Calculated properties

Within r²SCAN+rVV10, Tl3SbSe3 (P213) is found to have a formation energy of -0.42 eV per atom. YPt2Ge (Cmcm, no. 63) was studied in r2SCAN, where its interband ε2 (3 eV) equals 14 and its interband ε2 (5 eV) equals 8.0. Within r²SCAN+rVV10, C6H8AgIN2 (P-1, no. 2) is found to have a bulk over shear modulus of 3.08, a longitudinal sound speed of 2.59 km/s, a transverse sound speed of 1.23 km/s, a mean sound speed of 1.39 km/s, a Debye temperature of 183 K and a minimum lattice thermal conductivity of 0.55 W/(m K). Within r2SCAN, LiSrSmS3 (C2/m) is found to have an electron density of states mass of 0.48 m_e, an effective density of conduction states at 300 K of 8.4e+18 per cm³, a distance to the next conduction band of 0.79 eV, a hole mass of 1.5 m_e, a hole density of states mass of 3.1 m_e and an effective density of valence states at 300 K of 1.4e+20 per cm³. Within HSE06, Ba3Ag2PuO9 (P-3m1, no. 164) is found to have a calculated band gap of 0.17 eV. Bi3InMo2O12 (C2/c, no. 15) was studied in r2SCAN, where its electrons per atom (filled shells, Bi 6s) equals 1.8, its band centre from the valence band top (filled shells, Bi 6s) equals -7.74 eV, its electrons per atom (filled shells, Bi 6p) equals 1.2, its band centre from the valence band top (filled shells, Bi 6p) equals -3.52 eV, its electrons per atom (filled shells, In 5s) equals 0.6 and its band centre from the valence band top (filled shells, In 5s) equals -4.72 eV. Within r²SCAN+U, RbCeIn2Br6 (R3) is found to have a site moments (Ce) of 1.01 μB. Within r2SCAN, Be2Am2SiO7 (P-421m, no. 113) is found to have an energy above hull of 4 meV/atom, a cohesive energy of 6.20 eV/atom, a density of 7.91 g/cm³ and a formation energy with spin-orbit coupling of -3.167 eV/atom. Fr3MnCl5 (I4/mcm, no. 140) was studied in r²SCAN+U+rVV10 shifted to the HSE06 gap, where its onset of direct absorption at 1 per μm equals 5.43 eV, its calculated onset above band gap equals 0.16 eV, its onset of direct absorption at 10 per μm equals 6.77 eV, its direct absorption at 589 nm equals 0.00 per μm and its efficiency of an ideal solar cell 0.5 μm thick by direct absorption equals 0.0 %. Within r2SCAN, Y3CSb (P4/mbm) is found to have a field gradient Vzz (C) of 0.17 ×10²¹ V/m², a field gradient's asymmetry (C) of 0.00, a field gradient Vzz (Sb) of 8.69 ×10²¹ V/m², a field gradient's asymmetry (Sb) of 0.17, a quadrupole coupling size (Sb) of 114 MHz and a highest NQR line (Sb) of 34.0 MHz. Within r²SCAN+rVV10, Rb3AmP2S8 (P21, no. 4) is found to have an electrons per atom (filled shells, Rb 4p) of 6.0, a band centre from the valence band top (filled shells, Rb 4p) of -10.34 eV, an electrons per atom (filled shells, Am 6d) of 1.9, an electrons per atom (filled shells, Am 5f) of 6.3, a band centre from the valence band top (filled shells, Am 5f) of -0.81 eV and an electrons per atom (filled shells, P 3p) of 2.8. In experiments on MgAl2O4 (spinel, Fd-3m), the formation enthalpy is -2299.3 kJ/mol (298 K). Within r2SCAN, magnesium aluminum oxide (Imma, no. 74) is found to have a formation energy of -3.21 eV per atom.